{"compound": "CH2CH2I adsorbate on the Ir(111) slab with a pre-existing adlayer of 1.9 Cp rings/nm²", "system": "A = 1.61 nm²", "method": "rev-vdW-DF2", "remark": "this method missed its lab check on clean surfaces; the layer has a lower arrangement that the search missed; the clean surface's cell may differ in width", "change in adsorption energy from the clean surface (positive if weaker) [eV]": 0.24}
{"compound": "MoOCl2* on Si-terminated Mo3Si(110) precovered with 17.7 Si*/nm²", "system": "A = 1.35 nm²", "method": "optB88-vdW//rev-vdW-DF2", "remark": "the same calculation in rev-vdW-DF2 missed its lab check on clean surfaces; an adsorbed state may be short-lived; the search may have missed a lower arrangement of the layer", "change in adsorption energy from the clean surface (positive if weaker) [eV]": 0.38}
{"compound": "Mo(C6H6)2 adsorbed on O-precovered Mo(321) with 10.8 O atoms per nm²", "system": "A = 1.67 nm²", "method": "optB88-vdW//rev-vdW-DF2", "remark": "the same calculation in rev-vdW-DF2 missed its lab check on clean surfaces; includes a transfer of charge that depends on the cell, and is probably overstated; an adsorbed state may be short-lived; it may split as it lands; an adsorbate's ring lies on the surface, and has nearly left its metal; it binds differently on the clean surface", "change in adsorption energy from the clean surface (positive if weaker) [eV]": 3.31}
{"compound": "Al(CH3)2 adsorbed on Al-terminated Al3Ta(110) precovered with 8.6 CH3O per nm²", "system": "1.4 nm² cell", "method": "r2SCAN+rVV10//rev-vdW-DF2", "remark": "the same calculation in rev-vdW-DF2 missed its lab check on clean surfaces; the surface itself rearranges; the layer rearranges into a higher form than its reference, and a lower one may exist; an adsorbed state may be short-lived; the layer has a lower arrangement that the search missed; it binds differently on the clean surface", "change in adsorption energy from the clean surface (positive if weaker) [eV]": 0.42}